Calculated properties

triclinic Au₈Ca₃Si₃ (P-1), Cu substitutional on Au (site 4 of 4), 1 out of 16 by HSE06 hybrid DFT (remark: doubtful: it includes the strain energy of another functional's geometry) => substitution energy 0.17 eV
tetragonal MgGeP₂ (magnesium germanium diphosphide) (I-42d), As substitutional on P, 1 out of 16 by r2SCAN meta-GGA => substitution energy 0.11 eV
orthorhombic TiGeO₄ (Pmc2₁), Se substitutional on O (next to 2 Ge and 1 Ti), 1 out of 16 by vdW-DF2 (remark: doubtful: it includes the strain energy of another functional's geometry) => substitution energy 2.69 eV
4Hb-TaS2 (P63/mmc), Cd substituting for Ta (site 2 of 2), 1 in 12 by PET-OMat-S (machine-learned potential) (remark: doubtful: it includes the strain energy of another functional's geometry) => substitution energy 3.42 eV
cubic InCu₄Au (F-43m), Mg substitutional on In, 1 out of 4 by WC (remark: doubtful: it includes the strain energy of another functional's geometry) => substitution energy -0.72 eV
tetragonal LaSrAs₂O₈ (I-4), Pb substitutional on As (site 1 of 2), 1 out of 4 by r2SCAN meta-GGA => substitution energy 5.14 eV
triclinic MoWTi₂C₃ (P1), Sc substitutional on Ti (site 2 of 2), 1 out of 8 by r2SCAN+rVV10 (remark: doubtful: it includes the strain energy of another functional's geometry) => substitution energy 0.61 eV
CTGS (Ca₃Ga₃Si₂TaO₁₄), N substitutional on O (next to 1 Ga and 1 Si), 1 out of 28 by r2SCAN+D3(BJ) => substitution energy 5.19 eV